DFT results

compound & case & theory & remark & result \\
\hline
the aqueous cleavage of the Si-O bond of SiF3-OSi(OH)3 (a cluster model of SiO2) by water & 1 further explicit water, in pure water, associative path & ωB97M-V/SMD//B3LYP-D4 & this method missed its lab check & electronic energy of the reactant complex relative to the separated reactants -40.2 kJ/mol; electronic energy of the first transition state relative to the separated reactants (Si-O forms) -37.6 kJ/mol; electronic energy of the first intermediate relative to the separated reactants (adduct) -39.5 kJ/mol; electronic energy of the second transition state relative to the separated reactants (H transfer) -28.4 kJ/mol; electronic energy of the second intermediate relative to the separated reactants (adduct) -36.1 kJ/mol; electronic energy of the third intermediate relative to the separated reactants (adduct) -21.5 kJ/mol \\
reaction of the OH⁻ anion with Ge(OH)–OGeOH (model compound for GeO) that cleaves the Ge–O linkage in water & microsolvated by 3 extra waters, 1 mol/L etchant, associative route & ωB97M-V/SMD//B3LYP-D4 & this method missed its lab check & electronic energy of the reactant complex relative to the separated reactants -56.0 kJ/mol; electronic energy of the first transition state relative to the separated reactants (Ge-O forms and H transfer) -49.9 kJ/mol; electronic energy of the first intermediate relative to the separated reactants (adduct) -128.8 kJ/mol; electronic energy of the second transition state relative to the separated reactants (2 H transfers) -56.0 kJ/mol; electronic energy of the second intermediate relative to the separated reactants (adduct) -88.8 kJ/mol; electronic energy of the third transition state relative to the separated reactants (Ge-O breaks) -49.9 kJ/mol \\
the aqueous cleavage of the Si-Ge bond of SiH2(GeH3)-GeH3 (a cluster model of SiGe) by F⁻ & 1 further explicit water, etchant at 1 mol/L, associative path & ωB97M-V/SMD//B3LYP-D4 & this method missed its lab check; with so few waters the separated reactants lie too high, so the etchant seems too reactive & electronic energy of the reactant complex relative to the separated reactants -11.5 kJ/mol; electronic energy of the first transition state relative to the separated reactants (Si-F forms) -13.4 kJ/mol; electronic energy of the first intermediate relative to the separated reactants (adduct) -35.4 kJ/mol; electronic energy of the second intermediate relative to the separated reactants (with the bond broken and a new group on the center) -11.3 kJ/mol; electronic energy of the third intermediate relative to the separated reactants (with the bond broken and a new group on the center) -13.5 kJ/mol; electronic energy of the fourth transition state relative to the separated reactants (H transfer) 7.3 kJ/mol \\
combined attack of HF and H$_{3}$O⁺ on a Sn(OH)$_{2}$F-OSn(OH)$_{3}$ cluster representing SnO$_{2}$ with Sn–O bond rupture in aqueous medium & 3 more waters included explicitly, 1 mol dm⁻³ etchant with its components already associated, metal first takes up the new ligand & ωB97M-V/SMD//B3LYP-D4 & this method missed its lab check; includes the metal's uptake of water; the metal may hold too few waters; forms with a further bridge, which can be much lower, were left out & electronic energy of the reactant complex relative to the separated reactants -222.4 kJ/mol \\
the aqueous cleavage of the Si-O bond of Si(NH2)2(OH)-OSiH3 (a cluster model of silicon oxynitride) by water (helped by NH3) & 3 further explicit waters, etchant at 1 mol/L, associative path & ωB97M-V/SMD//B3LYP-D4 & this method missed its lab check & electronic energy of the reactant complex relative to the separated reactants -41.7 kJ/mol; electronic energy of the first transition state relative to the separated reactants (Si-O forms and H transfer) -10.9 kJ/mol; electronic energy of the first intermediate relative to the separated reactants (adduct) -56.2 kJ/mol; electronic energy of the second transition state relative to the separated reactants (H transfer) -32.4 kJ/mol; electronic energy of the second intermediate relative to the separated reactants (adduct) -80.9 kJ/mol; electronic energy of the third transition state relative to the separated reactants (2 H transfers) -27.8 kJ/mol \\
aqueous cleavage of the Ge-O bond of Ge(GeH3)3-OGeH3 (a cluster model of germanium's native oxide) by HF with H3O⁺ & 3 additional explicit water molecules, 1 M preassociated etchant, associative pathway & ωB97M-V/SMD//B3LYP-D4 & this method missed its lab check; a structure keeps a stray imaginary mode & electronic energy of the reactant complex relative to the separated reactants -64.7 kJ/mol \\
aqueous-phase Si–N bond cleavage of Si(SiH$_{3}$)$_{3}$–NHSiH$_{3}$ (Si-rich nitride cluster) by H$_{3}$PO$_{4}$ & 1 M etchant, +3 explicit H2O, direct reaction, no adduct formed & ωB97M-V/SMD//B3LYP-D4 & this method missed its lab check & electronic energy of the reactant complex relative to the separated reactants -38.0 kJ/mol; electronic energy of the product complex relative to the separated reactants -94.8 kJ/mol \\
combined attack of H$_{3}$PO$_{4}$ and H$_{3}$O⁺ on a Si(CH$_{3}$)$_{2}$(NH$_{2}$)-NHSiH$_{3}$ cluster representing SiCN with Si–N bond rupture in aqueous medium & 3 additional explicit water molecules, 1 M preassociated etchant, associative pathway & ωB97M-V/SMD//B3LYP-D4 & this method missed its lab check & electronic energy of the reactant complex relative to the separated reactants -115.8 kJ/mol; electronic energy of the first intermediate relative to the separated reactants (adduct) -117.1 kJ/mol; electronic energy of the second transition state relative to the separated reactants (H transfer) -102.8 kJ/mol; electronic energy of the second intermediate relative to the separated reactants (adduct) -151.0 kJ/mol; electronic energy of the third transition state relative to the separated reactants (Si-N breaks) -130.4 kJ/mol; electronic energy of the product complex relative to the separated reactants -167.6 kJ/mol \\
the aqueous cleavage of the Si-Si bond of Si(OH)3-SiH2CH3 (a cluster model of carbon-doped silicon) by F⁻ & 3 further explicit waters, etchant at 1 mol/L, associative path & ωB97M-V/SMD//B3LYP-D4 & this method missed its lab check & electronic energy of the reactant complex relative to the separated reactants -57.9 kJ/mol; electronic energy of the first transition state relative to the separated reactants (Si-F forms) -35.6 kJ/mol; electronic energy of the first intermediate relative to the separated reactants (adduct) -47.9 kJ/mol; electronic energy of the second transition state relative to the separated reactants (Si-Si breaks) 1.5 kJ/mol; electronic energy of the second intermediate relative to the separated reactants (with the bond broken and a new group on the center) -18.3 kJ/mol; electronic energy of the third transition state relative to the separated reactants (H transfer) -13.0 kJ/mol \\
the aqueous cleavage of the Si-Ge bond of Si(GeH3)(SiH3)(OH)-GeH3 (a cluster model of SiGe) by HF & 3 further explicit waters, etchant at 1 mol/L, associative path & ωB97M-V/SMD//B3LYP-D4 & this method missed its lab check & electronic energy of the reactant complex relative to the separated reactants -34.5 kJ/mol; electronic energy of the first transition state relative to the separated reactants (Si-F forms and 2 H transfers) -0.4 kJ/mol; electronic energy of the first intermediate relative to the separated reactants (adduct) -6.3 kJ/mol; electronic energy of the second transition state relative to the separated reactants (Si-Ge breaks) 16.0 kJ/mol; electronic energy of the second intermediate relative to the separated reactants (with the bond broken and a new group on the center) 12.2 kJ/mol; electronic energy of the third transition state relative to the separated reactants (2 H transfers) 24.0 kJ/mol \\
water-induced Si–F bond scission in the Si(SiH$_{3}$)$_{3}$–F cluster model of post-halogen-etch Si in aqueous media & associative mechanism, in pure water, 2 extra water molecules treated explicitly & ωB97M-V/SMD//B3LYP-D4 & this method missed its lab check & electronic energy of the reactant complex relative to the separated reactants -32.7 kJ/mol; electronic energy of the first transition state relative to the separated reactants (Si-O forms) 21.9 kJ/mol; electronic energy of the first intermediate relative to the separated reactants (adduct) 17.9 kJ/mol; electronic energy of the second transition state relative to the separated reactants (H transfer) 25.2 kJ/mol; electronic energy of the second intermediate relative to the separated reactants (adduct) 23.0 kJ/mol; electronic energy of the third transition state relative to the separated reactants (Si-F breaks and 2 H transfers) 28.9 kJ/mol \\
reaction of the HF$_{2}$⁻ anion with Hf(OH)$_{3}$–OHf(OH)$_{3}$ (model compound for HfO$_{2}$) that cleaves the Hf–O linkage in water & 1 M etchant, 3 more waters treated explicitly, bond from the metal to the incoming group forms first & ωB97M-V/SMD//B3LYP-D4 & this method missed its lab check; includes the metal's uptake of water; the metal may hold too few waters; forms with a further bridge, which can be much lower, were left out & electronic energy of the reactant complex relative to the separated reactants -166.9 kJ/mol; electronic energy of the first transition state relative to the separated reactants (Hf-F forms and H transfer) -161.3 kJ/mol; electronic energy of the second transition state relative to the separated reactants (Hf-F forms) -198.2 kJ/mol; electronic energy of the second intermediate relative to the separated reactants (with the bond whole and a new group other than water on the metal) -268.9 kJ/mol; electronic energy of the third transition state relative to the separated reactants (Hf-O breaks) -204.7 kJ/mol \\
the aqueous cleavage of the Sn-O bond of Sn(OH)F2-OSn(OH)3 (a cluster model of SnO2) by H3PO4 & 3 further explicit waters, etchant at 1 mol/L, a path on which the metal first binds the new group & ωB97M-V/SMD//B3LYP-D4 & this method missed its lab check; includes the metal's uptake of water; the metal may hold too few waters; forms with a further bridge, which can be much lower, were left out & electronic energy of the reactant complex relative to the separated reactants -210.6 kJ/mol; electronic energy of the first transition state relative to the separated reactants (Sn-O forms) -189.0 kJ/mol; electronic energy of the intermediate relative to the separated reactants (with the bond whole and a new group other than water on the metal) -250.6 kJ/mol; electronic energy of the product complex relative to the separated reactants -217.2 kJ/mol \\
H$_{3}$O⁺-mediated Si–O bond hydrolysis in Si(OH)$_{3}$–OSiH$_{3}$ (SiO$_{2}$ cluster model) in aqueous solution & microsolvated by 6 extra waters, 1 mol/L etchant, associative route & ωB97M-V/SMD//B3LYP-D4 & this method missed its lab check; probably too high, as the hydronium must stay beside the bond & electronic energy of the reactant complex relative to the separated reactants -50.1 kJ/mol; electronic energy of the first transition state relative to the separated reactants (Si-O forms) -8.8 kJ/mol; electronic energy of the intermediate relative to the separated reactants (adduct) -20.8 kJ/mol; electronic energy of the second transition state relative to the separated reactants (Si-O breaks and 2 H transfers) 14.5 kJ/mol; electronic energy of the product complex relative to the separated reactants -33.7 kJ/mol \\
SiF$_{3}$-SiF$_{3}$ + F⁻ in water, Si-Si bond cleavage (cluster model of silicon) & microsolvated by 3 extra waters, 1 mol/L etchant, associative route & ωB97M-V/SMD//B3LYP-D4 & this method missed its lab check & electronic energy of the reactant complex relative to the separated reactants -51.1 kJ/mol; electronic energy of the first intermediate relative to the separated reactants (adduct) -122.8 kJ/mol; electronic energy of the second transition state relative to the separated reactants (Si-F forms and 3 H transfers) -108.3 kJ/mol; electronic energy of the second intermediate relative to the separated reactants (adduct) -160.9 kJ/mol; electronic energy of the third transition state relative to the separated reactants (Si-Si breaks) -117.3 kJ/mol; electronic energy of the third intermediate relative to the separated reactants (with the bond broken and a new group on the center) -124.6 kJ/mol \\
Si–Si bond rupture in aqueous medium with F⁻ as the etching species (silicon represented by the cluster Si(SiH$_{3}$)F$_{2}$–SiH$_{3}$) & microsolvated by 6 extra waters, 1 mol/L etchant, associative route & ωB97M-V/SMD//B3LYP-D4 & this method missed its lab check & electronic energy of the reactant complex relative to the separated reactants -45.2 kJ/mol; electronic energy of the first transition state relative to the separated reactants (Si-F forms and Si-O forms) -17.5 kJ/mol; electronic energy of the first intermediate relative to the separated reactants (adduct) -58.8 kJ/mol; electronic energy of the second transition state relative to the separated reactants (Si-Si breaks) -19.1 kJ/mol; electronic energy of the second intermediate relative to the separated reactants (with the bond broken and a new group on the center) -32.3 kJ/mol; electronic energy of the third transition state relative to the separated reactants (H transfer) -21.3 kJ/mol \\
aqueous H$_{3}$PO$_{4}$ etching of the Si–O bond of Si(OH)$_{3}$-OC$_{2}$H$_{5}$ (cluster model of deposited SiO$_{2}$) & microsolvated by 3 extra waters, 1 mol/L etchant, associative route & ωB97M-V/SMD//B3LYP-D4 & this method missed its lab check & electronic energy of the reactant complex relative to the separated reactants -57.6 kJ/mol; electronic energy of the first transition state relative to the separated reactants (Si-O forms and H transfer) -4.2 kJ/mol; electronic energy of the intermediate relative to the separated reactants (adduct) -32.0 kJ/mol; electronic energy of the second transition state relative to the separated reactants (Si-O breaks) -18.3 kJ/mol; electronic energy of the product complex relative to the separated reactants -62.6 kJ/mol \\
aqueous cleavage of the Si-O bond of Si(OSiH3)2(O⁻)-OSiH3 (a cluster model of SiO2 in an alkali) by HF with H3O⁺ & 3 additional explicit water molecules, 1 M preassociated etchant, associative pathway & ωB97M-V/SMD//B3LYP-D4 & this method missed its lab check & electronic energy of the reactant complex relative to the separated reactants -129.8 kJ/mol; electronic energy of the first transition state relative to the separated reactants (Si-F forms and H transfer) -113.0 kJ/mol; electronic energy of the first intermediate relative to the separated reactants (adduct) -130.2 kJ/mol; electronic energy of the second transition state relative to the separated reactants (H transfer) -121.3 kJ/mol; electronic energy of the second intermediate relative to the separated reactants (adduct) -123.1 kJ/mol; electronic energy of the third transition state relative to the separated reactants (Si-O breaks) -121.2 kJ/mol \\
aqueous Hf-O scission with F⁻ as the etching species (Hf(OH)$_{3}$-OHf(OH)$_{3}$ cluster for HfO$_{2}$) & 1 M etchant, 2 more waters treated explicitly, bond from the metal to the incoming group forms first & ωB97M-V/SMD//B3LYP-D4 & this method missed its lab check; includes the metal's uptake of water; the metal may hold too few waters; forms with a further bridge, which can be much lower, were left out & electronic energy of the reactant complex relative to the separated reactants -129.1 kJ/mol; electronic energy of the first transition state relative to the separated reactants (Hf-F forms) -113.2 kJ/mol; electronic energy of the first intermediate relative to the separated reactants (with the bond whole and a new group other than water on the metal) -187.5 kJ/mol; electronic energy of the second transition state relative to the separated reactants (H transfer) -125.4 kJ/mol; electronic energy of the second intermediate relative to the separated reactants (with the bond whole and a new group other than water on the metal) -188.6 kJ/mol; electronic energy of the third transition state relative to the separated reactants (Hf-O breaks and H transfer) -134.3 kJ/mol \\
the aqueous cleavage of the Si-O bond of Si(OH)3-OSi(NH2)3 (a cluster model of silicon oxynitride) by H3PO4 & 3 further explicit waters, etchant at 1 mol/L, associative path & ωB97M-V/SMD//B3LYP-D4 & this method missed its lab check & electronic energy of the reactant complex relative to the separated reactants -99.0 kJ/mol; electronic energy of the first transition state relative to the separated reactants (Si-O forms) -63.8 kJ/mol; electronic energy of the intermediate relative to the separated reactants (adduct) -72.4 kJ/mol; electronic energy of the second transition state relative to the separated reactants (Si-O breaks and 2 H transfers) -33.3 kJ/mol; electronic energy of the product complex relative to the separated reactants -87.8 kJ/mol \\
Si-Ge bond-breaking step in wet etching of SiGe (modeled by the Si(GeH$_{3}$)(OH)$_{2}$-GeH$_{3}$ cluster) by liquid water & associative mechanism, in pure water, 2 extra water molecules treated explicitly & ωB97M-V/SMD//B3LYP-D4 & this method missed its lab check & electronic energy of the reactant complex relative to the separated reactants -43.5 kJ/mol; electronic energy of the first transition state relative to the separated reactants (Si-O forms) 1.9 kJ/mol; electronic energy of the first intermediate relative to the separated reactants (adduct) 2.7 kJ/mol; electronic energy of the second transition state relative to the separated reactants (Si-Ge breaks) 31.0 kJ/mol; electronic energy of the second intermediate relative to the separated reactants (with the bond broken and a new group on the center) 30.3 kJ/mol; electronic energy of the third transition state relative to the separated reactants (H transfer) 49.5 kJ/mol \\
the aqueous cleavage of the Si-O bond of SiF3-OH by water (helped by H3PO4) & 3 further explicit waters, etchant at 1 mol/L, associative path & ωB97M-V/SMD//B3LYP-D4 & this method missed its lab check & electronic energy of the reactant complex relative to the separated reactants -41.2 kJ/mol; electronic energy of the first transition state relative to the separated reactants (Si-O forms) -26.1 kJ/mol; electronic energy of the first intermediate relative to the separated reactants (adduct) -47.9 kJ/mol; electronic energy of the second transition state relative to the separated reactants (2 H transfers) -37.8 kJ/mol; electronic energy of the second intermediate relative to the separated reactants (adduct) -59.6 kJ/mol; electronic energy of the third intermediate relative to the separated reactants (adduct) -48.7 kJ/mol \\
the aqueous cleavage of the Si-O bond of Si(OH)F2-OH by HF2⁻ with NH4⁺ & 3 further explicit waters, etchant at 1 mol/L, its parts already together, associative path & ωB97M-V/SMD//B3LYP-D4 & this method missed its lab check & electronic energy of the reactant complex relative to the separated reactants -50.0 kJ/mol; electronic energy of the first transition state relative to the separated reactants (Si-F forms and H transfer) -37.0 kJ/mol; electronic energy of the first intermediate relative to the separated reactants (adduct) -70.8 kJ/mol; electronic energy of the second transition state relative to the separated reactants (H transfer) -55.3 kJ/mol; electronic energy of the second intermediate relative to the separated reactants (adduct) -56.5 kJ/mol; electronic energy of the third transition state relative to the separated reactants (Si-O breaks) -35.5 kJ/mol \\
the aqueous cleavage of the Zr-O bond of Zr(OSiH3)2(OH)-OSiH3 (a cluster model of a silicate of Zr) by HF & 3 further explicit waters, etchant at 1 mol/L, a path on which the metal first binds the new group & ωB97M-V/SMD//B3LYP-D4 & this method missed its lab check; includes the metal's uptake of water; the metal may hold too few waters; forms with a further bridge, which can be much lower, were left out & electronic energy of the reactant complex relative to the separated reactants -123.3 kJ/mol; electronic energy of the first transition state relative to the separated reactants (Zr-F forms) -89.4 kJ/mol; electronic energy of the first intermediate relative to the separated reactants (with the bond whole and a new group other than water on the metal) -150.3 kJ/mol; electronic energy of the second transition state relative to the separated reactants (2 H transfers) -101.0 kJ/mol; electronic energy of the second intermediate relative to the separated reactants (with the bond whole and a new group other than water on the metal) -123.1 kJ/mol; electronic energy of the third transition state relative to the separated reactants (Zr-O breaks) -90.3 kJ/mol \\
the aqueous cleavage of the Si-H bond of Si(SiH3)3-H (a cluster model of silicon) by NH3 & 3 further explicit waters, etchant at 1 mol/L, direct path with no adduct & ωB97M-V/SMD//B3LYP-D4 & this method missed its lab check & electronic energy of the reactant complex relative to the separated reactants -23.4 kJ/mol; electronic energy of the product complex relative to the separated reactants -8.8 kJ/mol \\
reaction of the HF$_{2}$⁻ anion with Si(GeH$_{3}$)(OH)$_{2}$–GeH$_{3}$ (model compound for SiGe) that cleaves the Si–Ge linkage in water & microsolvated with 1 extra H2O, 1 mol·L⁻¹ etchant, associative (via adduct) & ωB97M-V/SMD//B3LYP-D4 & this method missed its lab check; with so few waters the separated reactants lie too high, so the etchant seems too reactive & electronic energy of the reactant complex relative to the separated reactants -49.8 kJ/mol; electronic energy of the first transition state relative to the separated reactants (Si-F forms) -15.9 kJ/mol; electronic energy of the first intermediate relative to the separated reactants (adduct) -38.5 kJ/mol; electronic energy of the second transition state relative to the separated reactants (Si-Ge breaks) -23.3 kJ/mol; electronic energy of the second intermediate relative to the separated reactants (with the bond broken and a new group on the center) -35.7 kJ/mol; electronic energy of the third transition state relative to the separated reactants (2 H transfers) -26.7 kJ/mol \\
aqueous cleavage of the Si-N bond of Si(OH)3-NHSi(OH)3 (a cluster model of silicon nitride) by the HO2⁻ anion with its O-O bond intact & with 3 extra explicit water molecules and 1 M etchant, via an associative route & ωB97M-V/SMD//B3LYP-D4 & this method missed its lab check & electronic energy of the reactant complex relative to the separated reactants -94.8 kJ/mol; electronic energy of the first transition state relative to the separated reactants (Si-O forms) -55.1 kJ/mol; electronic energy of the first intermediate relative to the separated reactants (adduct) -76.9 kJ/mol; electronic energy of the second transition state relative to the separated reactants (H transfer) -44.6 kJ/mol; electronic energy of the second intermediate relative to the separated reactants (adduct) -94.3 kJ/mol; electronic energy of the third transition state relative to the separated reactants (Si-N breaks) -76.0 kJ/mol \\
H$_{3}$O⁺-mediated In–As bond hydrolysis in In(OH)$_{2}$(H$_{2}$O)–AsH$_{2}$ (InAs cluster model) in aqueous solution & reactants plus 6 explicit H2O, etchant conc. 1 M, hydrolysis route & ωB97M-V/SMD//B3LYP-D4 & this method missed its lab check; includes the metal's uptake of water; the metal may hold too few waters & electronic energy of the reactant complex relative to the separated reactants -131.6 kJ/mol; electronic energy of the first transition state relative to the separated reactants (3 H transfers) -20.8 kJ/mol; electronic energy of the intermediate relative to the separated reactants (with the bond whole and no new group other than water on the metal) -84.9 kJ/mol; electronic energy of the product complex relative to the separated reactants -78.4 kJ/mol \\
H$_{3}$PO$_{4}$-assisted hydrolysis of the Si-O bond of Si(CH$_{2}$CH$_{2}$CF$_{3}$)(OH)$_{2}$-OSiH$_{3}$ in water (cluster model of a low-k film or silane monolayer) & microsolvated by 3 extra waters, 1 mol/L etchant, associative route & ωB97M-V/SMD//B3LYP-D4 & this method missed its lab check & electronic energy of the reactant complex relative to the separated reactants -36.8 kJ/mol; electronic energy of the first transition state relative to the separated reactants (Si-O forms) 7.6 kJ/mol; electronic energy of the first intermediate relative to the separated reactants (adduct) 3.2 kJ/mol; electronic energy of the second transition state relative to the separated reactants (H transfer) 12.5 kJ/mol; electronic energy of the second intermediate relative to the separated reactants (adduct) 13.0 kJ/mol; electronic energy of the third transition state relative to the separated reactants (Si-O breaks and H transfer) 20.4 kJ/mol \\
aqueous oxidation of the Si-H bond of Si(OSiH$_{3}$)$_{2}$(SiH$_{3}$)-H (a cluster model of silicon's native oxide) by H$_{2}$SO$_{5}$ & stepwise oxidation mechanism, with 3 additional explicit waters, etchant as a preformed complex at 1 M & ωB97M-V/SMD//B3LYP-D4 & this method missed its lab check & electronic energy of the reactant complex relative to the separated reactants -30.5 kJ/mol; electronic energy of the first transition state relative to the separated reactants (Si-O forms and 3 H transfers) 32.0 kJ/mol; electronic energy of the second transition state relative to the separated reactants (H-O forms, Si-H breaks, O-O breaks and 3 H transfers) 62.7 kJ/mol; electronic energy of the product complex relative to the separated reactants -509.2 kJ/mol \\
cleavage of the Si–N bond by HF in water for the Si(OH)$_{3}$-N(CH$_{3}$)SiH$_{3}$ cluster model of SiCN & microsolvated by 3 extra waters, 1 mol/L etchant, associative route & ωB97M-V/SMD//B3LYP-D4 & this method missed its lab check & electronic energy of the reactant complex relative to the separated reactants -43.3 kJ/mol; electronic energy of the first transition state relative to the separated reactants (Si-F forms) -33.8 kJ/mol; electronic energy of the intermediate relative to the separated reactants (adduct) -95.5 kJ/mol; electronic energy of the second transition state relative to the separated reactants (Si-N breaks) -79.8 kJ/mol; electronic energy of the product complex relative to the separated reactants -102.6 kJ/mol \\
oxidation of the Si-Si bond in the silicon cluster model SiH(SiH$_{3}$)(OH)-SiH$_{3}$ by aqueous H$_{2}$O$_{2}$/HCl & stepwise oxidation mechanism, with 3 additional explicit waters, etchant as a preformed complex at 1 M & ωB97M-V/SMD//B3LYP-D4 & this method missed its lab check & electronic energy of the reactant complex relative to the separated reactants -42.6 kJ/mol; electronic energy of the first transition state relative to the separated reactants (Si-O forms and 2 H transfers) 5.2 kJ/mol; electronic energy of the intermediate relative to the separated reactants (adduct) -14.4 kJ/mol; electronic energy of the second transition state relative to the separated reactants (2 Si-O bonds form, Si-Si breaks, O-O breaks and H transfer) 54.8 kJ/mol; electronic energy of the product complex relative to the separated reactants -585.4 kJ/mol \\